the reaction Zr(CH3O)(MeCp)2(CH3)(g) + 3 SiH2I2(g) → ZrSi2(s) + MeCpH(g) + cyclo[C(CH2)CHCHCHCH](g) + SiI4(g) + 1/2 C2H4(g) + HCHO(g) + 3 H2(g) + 2 HI(g) (MeCpH: 1-methylcyclopentadiene) was studied in optB88-vdW//rev-vdW-DF2 (remark: this method missed its lab check, putting depositions too far uphill), where its electronic contribution to the reaction energy equals 5.95 eV, its ΔG_rxn (200 °C, each gas at 1 bar) equals 2.13 eV, its ΔG_rxn (300 °C, each gas at 1 bar) equals 1.45 eV and its ΔG_rxn (400 °C, each gas at 1 bar) equals 0.77 eV. the reaction 5 Mo((CH3)3CN)2(N(CH3)2)2(g) + 3/2 Si2Cl6(g) → Mo5Si3(s) + 10 CH3C(CH2)CH3(g) + 10 CH3NCH2(g) + 11/2 H2(g) + 5 N2(g) + 9 HCl(g) was studied in rev-vdW-DF2 (remark: this method missed its lab check, putting depositions too far uphill), where its electronic contribution to the reaction energy equals 23.30 eV, its ΔG_rxn (200 °C, each gas at 1 bar) equals -3.86 eV, its ΔG_rxn (300 °C, each gas at 1 bar) equals -8.72 eV and its ΔG_rxn (400 °C, each gas at 1 bar) equals -13.59 eV. the reaction Rh(hfac)(CO)2(g) + 5/2 H2(g) → Rh(s) + 2 CF3CHO(g) + 2 CO(g) + CH4(g) (hfac: hexafluoroacetylacetonate) was studied in r2SCAN+rVV10//rev-vdW-DF2 (remark: this method missed its lab check, putting depositions too far uphill), where its electronic contribution to the reaction energy equals 1.07 eV, its ΔG_rxn (200 °C, each gas at 1 bar) equals -0.32 eV, its ΔG_rxn (300 °C, each gas at 1 bar) equals -0.64 eV and its ΔG_rxn (400 °C, each gas at 1 bar) equals -0.95 eV. conversion of one W(C6H6)2(g) with 18 CH3CH(CH3)OH(g) to W(s), releasing 18 CH3C(CH3)O(g) and 12 CH4(g) was studied in rev-vdW-DF2 (remark: this method missed its lab check, putting depositions too far uphill), where its electronic contribution to the reaction energy equals -2.00 eV, its ΔG_rxn (200 °C, each gas at 1 bar) equals -12.99 eV, its ΔG_rxn (300 °C, each gas at 1 bar) equals -14.94 eV and its ΔG_rxn (400 °C, each gas at 1 bar) equals -16.87 eV.